Computed values

formula  symmetry  theory  aggregate shear-wave velocity VS [km s⁻¹]  Debye characteristic temperature from elastic data [K]
CsCuTiSe3 (cesium copper titanium selenide)  P21/m, no. 11  DFT (PBEsol)  1.900  215.5